First-principles data

| compound | space group | case | method | result |
|---|---|---|---|---|
| Ta₂CrC₃ | No. 71 | -2% biaxial strain in the (001) plane | PBEsol | longest distance from Ta to its first shell of neighbours 2.233 Å; strain normal to the (001) plane 1.452 % |
| Ta₂O₅ | No. 65 | +2% uniaxial strain along [010] | PBE | longest distance from Ta to its first shell of neighbours 2.277 Å; mean transverse strain -0.559 % |
| TaNbRu₅Co | No. 71 | -3% uniaxial strain along [100] | PBE | longest distance from Ta to its first shell of neighbours 2.735 Å; mean transverse strain 0.921 % |
| Ta₂NbSi₆ | No. 21 | +1.2% uniaxial strain along [010] | PBEsol | longest distance from Ta to its first shell of neighbours 2.819 Å; mean transverse strain -0.193 % |
| AlTaO₄ | No. 12 | -0.75% uniaxial strain along [010] | r2SCAN | longest distance from Ta to its first shell of neighbours 2.280 Å; mean transverse strain 0.196 % |
| TaCuAl | No. 38 | - | r2SCAN | longest distance from Ta to its first shell of neighbours 3.092 Å |
| ordered Ta₀.₅Nb₀.₅N | No. 51 | +1% uniaxial strain along [010] | r2SCAN | longest distance from Ta to its first shell of neighbours 2.220 Å; mean transverse strain -0.251 % |
| TaNbAsP | Imm2 | -3.6% biaxial strain in the (010) plane | r2SCAN | longest distance from Ta to its first shell of neighbours 2.580 Å; strain normal to the (010) plane 3.415 % |
| TaOS | No. 65 | at 8 GPa | PBE | longest distance from Ta to its first shell of neighbours 2.067 Å; change in volume -4.168 % |
| TaRuS₄ | No. 14 | at 10 GPa | r2SCAN | longest distance from Ta to its first shell of neighbours 2.456 Å; change in volume -6.014 % |
| LaYTa₂O₈ | No. 3 | +0.8% biaxial strain in the (001) plane | PBE | longest distance from Ta to its first shell of neighbours 2.233 Å; strain normal to the (001) plane -0.549 % |
| TaVO₅ | No. 11 | -2% uniaxial strain along [100] | r2SCAN | longest distance from Ta to its first shell of neighbours 2.242 Å; mean transverse strain 0.309 % |
| TaW₂ | No. 69 | -0.75% biaxial strain in the (001) plane | PBE | longest distance from Ta to its first shell of neighbours 2.817 Å; strain normal to the (001) plane 0.708 % |
| ordered Ta₀.₁₂₅Nb₀.₈₇₅N | No. 25 | +3% uniaxial strain along [010] | r2SCAN | longest distance from Ta to its first shell of neighbours 2.222 Å; mean transverse strain -0.533 % |
| M'-YTaO₄ | - | at 5 GPa | PBE | longest distance from Ta to its first shell of neighbours 2.214 Å; change in volume -3.468 % |
| TaWAs₂ | No. 25 | -1.5% uniaxial strain along [001] | PBEsol | longest distance from Ta to its first shell of neighbours 2.581 Å; mean transverse strain 0.408 % |